Calculated properties

HSE06 predicts that ZrAg5 (Cmmm) has an energy of formation of 0.1 eV/atom. HSE06 predicts that LaRhSn3 (I4mm, no. 107) has a calculated band gap of 0.0 eV.